{"formula": "Mg₂Sc₆C", "sg": "Fm3̄m, cubic", "xc": "HSE", "N(E) within ~0.4 eV of E_F [states/eV per atom]": 0.666}
{"formula": "YLuF₆", "sg": "Fm3̄m, cubic", "xc": "rSCAN", "E_f [eV/atom]": -4.37}
{"formula": "Cs2Cu2ZrTe4", "sg": "C222", "case": "Lu substituting for Zr, 1 in 4", "xc": "HSE", "remark": "doubtful: it includes the strain energy of another functional's geometry", "ΔE_sub [eV]": 0.68}
{"formula": "Ru2BiO6", "sg": "P-31m", "case": "(11-20) surface, 7.8 Å film", "xc": "BLYP", "N(E) within ~0.2 eV of E_F [states/eV per atom]": 0.816}
{"formula": "InAl2NAs2", "sg": "P3m1", "case": "(11-20) surface, 3.9 Å film", "xc": "HSE", "theoretical lowest direct band-gap energy E_dir [eV]": 2.401}
{"formula": "BaNiSb (110) surface", "sg": "P2₁3, cubic", "case": "9.7-Å-thick slab", "xc": "GGA-PBEsol", "workfunction [eV]": 2.54}
{"formula": "KZrTe₂ (112̄0) surface", "sg": "R3m, rhombohedral", "case": "4.1-Å-thick slab", "xc": "r²SCAN", "remark": "doubtful: the cell's symmetry or starting geometry may have kept it from a lower structure", "surface energy per unit area [J/m^2]": 0.30}
{"formula": "YZr2Ga9", "sg": "P4/mmm", "case": "neutral Zr vacancy, 24-atom cell", "xc": "DFT-LDA", "remark": "doubtful", "N(E) within ~0.4 eV of E_F [states/eV per atom]": 0.362}
{"formula": "ZrTi3NbN5", "sg": "R3m", "case": "neutral Ti vacancy (site 3 of 3), 40-atom cell", "xc": "HSE", "remark": "doubtful: the cells may differ in a second way, such as a distortion that only some of them made, so their differences needn't come from the stated change", "N(E) within ~0.4 eV of E_F [states/eV per atom]": 0.293}
{"formula": "Hf2TiTe6", "sg": "R-3", "xc": "r2SCAN+D3(BJ)", "N(E) within ~0.4 eV of E_F [states/eV per atom]": 0.340}
{"formula": "MoIr5", "sg": "C2/m", "xc": "GGA-PBEsol", "remark": "without LO-TO splitting", "highest Γ-point phonon frequency [cm⁻¹]": 201}
{"formula": "Ni₃In", "sg": "P6₃/mmc, hexagonal", "xc": "MS0", "N(E) within ~0.2 eV of E_F [states/eV per atom]": 0.548, "spin polarisation in the vicinity of the Fermi level [%]": -25.52, "maximum spin magnetic moment on a single atom [μ_B]": 0.521}
{"formula": "Nb2IrSi2", "sg": "C2/m", "case": "neutral H interstitial, 30-atom cell, from the pure elements", "xc": "r2SCAN+SOC", "E_f [eV]": 0.14}
{"formula": "Sc₂Pt₄AlSi (010) surface", "sg": "Amm2, orthorhombic", "case": "8.8-Å-thick slab", "xc": "HSE", "theoretical bandgap energy [eV]": 0.00}
{"formula": "Cd2OS", "sg": "I-42d", "xc": "GGA-PBEsol", "E_f [eV/atom]": -0.79}
{"formula": "Rb₄Zn₂PbSn", "sg": "Amm2, orthorhombic", "case": "neutral antisite Pb on the Zn sublattice (PbZn), 32 atoms/cell", "xc": "GGA-PBEsol", "avg. 1NN radial relaxation around the defect (+ outward, − inward) [Å]": 0.330, "maximum host-atom displacement [Å]": 0.391}
{"formula": "Al₃NP₂", "sg": "P4̄m2, tetragonal", "case": "neutral antisite N on the P sublattice (NP) (site 1 of 3), 48-atom supercell, referenced to the pure elements", "xc": "MACE-MPA-0+D3(BJ) (machine-learned potential)", "E_f [eV]": -1.22}
{"formula": "BaLa₅S₈", "sg": "I4̄, tetragonal", "xc": "GGA-PBEsol", "N(E) within ~0.4 eV of E_F [states/eV per atom]": 0.586}
{"formula": "Ag₆InGa₈", "sg": "R3̄, rhombohedral", "case": "neutral antisite Ag on the Ga sublattice (AgGa) (9-fold site), 30-atom supercell, referenced to the pure elements", "xc": "PET-MAD-S 1.6 (machine-learned potential)", "E_f [eV]": -0.02}
{"formula": "RhSn₄ (101) surface", "sg": "P4/nbm, tetragonal", "case": "8.5-Å-thick slab", "xc": "MS0", "N(E) within ~0.2 eV of E_F [states/eV per atom]": 0.426}
{"formula": "AlSbSe₄", "sg": "C2/m, monoclinic", "case": "neutral Al interstitial (Alᵢ), 36-atom supercell, referenced to the pure elements", "xc": "optB88-vdW", "remark": "doubtful: it includes the strain energy of another functional's geometry", "E_f [eV]": -2.73}
{"formula": "manganese(II) fluorosulfate (MnS₂O₆F₂)", "sg": "P3̄, trigonal", "case": "neutral S vacancy (VS), 33-atom supercell, referenced to the pure elements", "xc": "vdW-DF-cx", "remark": "doubtful: it includes the strain energy of another functional's geometry", "E_f [eV]": 8.26}
{"formula": "PdAu₄Ag₄", "sg": "I4/mmm, tetragonal", "case": "substitutional Pt on the Ag site (PtAg), 1-in-12 replacement", "xc": "vdW-DF3-opt1", "remark": "doubtful: it includes the strain energy of another functional's geometry", "ΔE_sub [eV]": 0.22}
{"formula": "Ca2CdI6", "sg": "C2/m", "xc": "HISS", "theoretical bandgap energy [eV]": 3.95}
{"formula": "Hf₃MoC₂Si₂", "sg": "P3m1, trigonal", "case": "neutral C vacancy (VC) (next to 6 Hf), 32 atoms/cell", "xc": "r²SCAN", "N(E) within ~0.4 eV of E_F [states/eV per atom]": 0.350}
{"formula": "La₃CuSnS₇", "sg": "P6₃, hexagonal", "case": "substitutional As on the S site (AsS) (site 3 of 3), 1-in-28 replacement", "xc": "r²SCAN", "theoretical max. energy gap near E_F [eV]": 1.314, "theoretical HOMO-LUMO energy gap ΔE_HL [eV]": 0.466}
{"formula": "WMnFeAl", "sg": "F4̄3m, cubic", "xc": "MACE-MPA-0 (machine-learned potential)", "G_Hill [GPa]": 86.79, "polycrystalline Young's modulus (Hill) [GPa]": 229.8, "elastic stiffness c11 [GPa]": 300.2, "elastic stiffness c12 [GPa]": 176.6, "elastic stiffness c44 [GPa]": 109.0, "ν_H": 0.324}
{"formula": "CrRh₅ (101̄0) surface", "sg": "P6̄2m, hexagonal", "case": "4.0-Å-thick slab", "xc": "r²SCAN", "surface energy per unit area [J/m^2]": 2.50}
{"formula": "Zr₂Ti₃VC₆", "sg": "P4/mmm, tetragonal", "case": "substitutional Ta on the Ti site (Ta_Ti) (site 2 of 2), 1-in-12 replacement", "xc": "mBEEF", "remark": "doubtful: it includes the strain energy of another functional's geometry", "ΔE_sub [eV]": 0.11}
{"formula": "MgRh2Si", "sg": "P4/mmm", "case": "Hg substituting for Mg, 1 in 8", "xc": "mBEEF", "N(E) within ~0.4 eV of E_F [states/eV per atom]": 0.293}
{"formula": "PdIn₆", "sg": "P4/mmm, tetragonal", "case": "neutral In vacancy (VIn) (site 1 of 3), 28 atoms/cell", "xc": "AM05", "N(E) within ~0.4 eV of E_F [states/eV per atom]": 0.452}
{"formula": "LaAu₇Zn₅", "sg": "C2, monoclinic", "case": "substitutional Cu on the Au site (CuAu) (next to 9 Au, 1 La and 4 Zn), 1-in-14 replacement", "xc": "r²SCAN", "N(E) within ~0.4 eV of E_F [states/eV per atom]": 0.340}